DFT results

Crystal  Symmetry  System  experiment  Functional  Remark  E_surf [J m-2]
(010)-oriented MnN3SrZr surface  P21/m, No. 11  9.9 Å film  -  r2SCAN  doubtful  1.47
(110)-oriented Ru4V5W surface  P4/mmm, No. 123  6.3 Å film  -  HSE06  doubtful: it includes the strain energy of another functional's geometry  2.83
(110)-oriented AuCu4 surface  I4/m, No. 87  16.5 Å film  Cu0.8Au0.2 (alloy): mean surface energy 1.16 J/m² (1123 K)  PBEsol  -  1.80
ZrNbNiSi2  C2/m  (001) surface, 8.2 Å film  -  PBEsol  -  2.23
(10-11)-oriented ilmenite-type GeO3Zn surface  R-3, No. 148  4.1 Å film  -  LDA  doubtful: it includes the strain energy of another functional's geometry  1.19
(110)-oriented AsPSr2Zn surface  Cmc21, No. 36  16.3 Å film  -  optB86b-vdW  doubtful: it includes the strain energy of another functional's geometry  1.04
(100)-oriented Ni2Sb2Sr surface  P4/nmm, No. 129  6.7 Å film  -  LDA  doubtful: it includes the strain energy of another functional's geometry  1.13
(100)-oriented La2Mg3Pd2 surface  C2/m, No. 12  4.8 Å film  -  PBEsol  -  1.06
(110)-oriented K3NbSe2Te2 surface  Fmm2, No. 42  20.2 Å film  -  HISS  doubtful: it includes the strain energy of another functional's geometry  0.17
(010)-oriented MgO4Zn3 surface  P21/m, No. 11  4.5 Å film  -  r2SCAN  -  2.05
VWAl  P3m1  (11-20) surface, 6.5 Å film  -  r2SCAN  -  2.69
(11-20)-oriented BrCl2Cs3 surface  P-3m1, No. 164  9.9 Å film  -  PET-OMat-S (machine-learned potential)  -  0.16
(100)-oriented As5HfLa4 surface  I4, No. 79  14.1 Å film  -  PBEsol  -  0.97
(110)-oriented half-Heusler MgPdSb surface  F-43m, No. 216  19.9 Å film  -  r2SCAN+SOC  doubtful: it includes the strain energy of another functional's geometry  0.95
(11-20)-oriented Al3As5BIn surface  R3m, No. 160  7.9 Å film  -  r2SCAN  -  0.56
(010)-oriented As3In5PSb surface  Imm2, No. 44  8.7 Å film  -  LDA  doubtful: it includes the strain energy of another functional's geometry  0.61
(110)-oriented HfMoNiTi surface  F-43m, No. 216  6.6 Å film  -  mBEEF  doubtful: it includes the strain energy of another functional's geometry  2.25
(11-20)-oriented Cl6GeKV surface  P312, No. 149  13.0 Å film  -  HSE06  -  0.08
(110)-oriented HfScZn2 surface  Fm-3m, No. 225  9.3 Å film  -  PET-OMAD-S (machine-learned potential)  -  1.59
(001)-oriented CrIr2 surface  Cmcm, No. 63  6.4 Å film  -  HSE12  doubtful: it includes the strain energy of another functional's geometry  2.79
(100)-oriented Co7V3 surface  C2/m, No. 12  18.6 Å film  -  MEAM (force field)  -  2.34
Rh2Ge  Pnma  (100) surface, 5.4 Å film  -  HISS  doubtful: it includes the strain energy of another functional's geometry  2.08
(110)-oriented CHfSiZr surface  P4/mmm, No. 123  5.0 Å film  -  r2SCAN+SOC  doubtful: it includes the strain energy of another functional's geometry  1.06
(100)-oriented Bf-BTi surface  -  4.9 Å film  -  HSE06  doubtful: it includes the strain energy of another functional's geometry  3.62
(10-11)-oriented Ca4Se3 surface  R-3m, No. 166  10.6 Å film  -  r2SCAN  -  0.97
(11-20)-oriented Al4Cu2Fe surface  R-3m, No. 166  10.2 Å film  -  r2SCAN  doubtful: the reference from which the result counts may be unsound  1.41
(111)-oriented bcc Na surface  -  9.6 Å film  Na (Im-3m): mean surface energy 0.28 J/m²  PET-MAD-S 1.6 (machine-learned potential)  -  0.29
(110)-oriented IrLi4O4 surface  I4/m, No. 87  10.1 Å film  -  r2SCAN  not the ground state; doubtful: two programs disagree under PBEsol  0.69
(11-20)-oriented Ga5P2Sb3 surface  R3m, No. 160  6.2 Å film  -  PBEsol  -  0.59
(110)-oriented Al3Fe4Mn surface  P4/mmm, No. 123  6.0 Å film  -  PBEsol  -  2.58
(010)-oriented CdHg2Se3 surface  Cc, No. 9  13.0 Å film  -  HISS  doubtful: it includes the strain energy of another functional's geometry  0.27
(010)-oriented α-PbO2-type F2Mg surface  -  11.1 Å film  -  r2SCAN  -  0.91